Simulation summary

Compound & Symmetry & System & Method & Remark & Result \\
\hline
MnSrCs2Br6 & P-3m1, no. 164 & neutral vacant bromine site (VBr), supercell size: 30 atoms, reference: pure elements & DFT-r2SCAN & doubtful: the run may have ended in a false, metastable or unconverged electronic or spin state & E_form 4.3 eV \\
GaSr4Si3 & Pmm2, no. 25 & lead at the gallium position (PbGa), substituted fraction x = 1/4 & DFT-r2SCAN & - & ΔE_sub 0.0 eV \\
Mg3Pb4S3Se4 & Cm & As substituting for Se (site 4 of 4), 1 in 12 & r2SCAN+rVV10 & doubtful: the moment doesn't fit the electron count, so bands are partly filled on this k-mesh & total spin magnetic moment of the cell 0.556 μB; largest atomic spin magnetic moment 0.121 μB \\
BaSrPdAg & F-43m & (110) surface, 10.8 Å film & DFT-HSE06 & doubtful & electronic density of states near the Fermi level (within about 0.2 eV) 0.565 states/eV per atom \\
Co21B6Sn2 & Fm-3m, no. 225 & manganese at the cobalt position (MnCo) (12-fold site), substituted fraction x = 1/21 & DFT-PBEsol & - & ΔE_sub 0.0 eV \\
Sn2Ti2ZrS10 & C2/m, no. 12 & - & MACE-MPA-0+D3(BJ) (machine-learned potential) & - & formation enthalpy -1.1 eV/atom \\
Mg3Y3CuGe2 & P-62m & (10-10) surface, 18.6 Å film & DFT-HSE06 & - & electron work function 3.0 eV \\
Fe3Si & Fm-3m, no. 225 & - & DFT-r2SCAN & doubtful & bulk modulus K 180 GPa \\
Al2Ga5Sb7 & I-4m2, no. 119 & tin at the antimony position (SnSb) (site 4 of 4), dopant: Sn, 7.14% & DFT (LDA) & doubtful & total spin magnetic moment of the cell 0.000 μB; largest atomic spin magnetic moment 0.000 μB \\
Hf2MgS4 & C2/m, no. 12 & - & WC & - & electronic density of states near the Fermi level (within about 0.2 eV) 0.394 states/eV per atom \\
Bi6As2SbS11 & P1, no. 1 & near configuration & DFT-PBEsol & - & shortest Sb–Sb distance 2.885 Å \\
W4Nb & I4/m, no. 87 & - & HISS & - & electronic density of states near the Fermi level (within about 0.4 eV) 0.289 states/eV per atom \\